Crystal & Symmetry & Method & Result & experiment \\
\hline
GaInAg$_2$Te$_4$ & I$\bar{4}$ & r2SCAN meta-GGA & ρ 5.84 g cm⁻³; energy above the lowest-energy combination of other phases 2 meV/atom; cohesion energy 2.86 eV per atom & - \\
tetra-auricupride (AuCu) & - & r2SCAN meta-GGA & ρ 14.89 g cm⁻³; energy above the lowest-energy combination of other phases -7 meV/atom; cohesion energy 3.71 eV per atom; total DOS at the Fermi energy 0.28 per eV per atom & AuCu (tetra-auricupride, P4/mmm): density 15.03 g/cm³ \\
La2Ga6Al & P-3m1 & r2SCAN meta-GGA & ρ 6.50 g cm⁻³; energy above the lowest-energy combination of other phases 34 meV/atom; cohesion energy 3.74 eV per atom; total DOS at the Fermi energy 0.27 per eV per atom & - \\
In$_2$Sc$_4$O$_9$ & P$\bar{3}$c1 & r2SCAN meta-GGA & ρ 5.08 g cm⁻³; energy above the lowest-energy combination of other phases 45 meV/atom; cohesion energy 6.24 eV per atom & - \\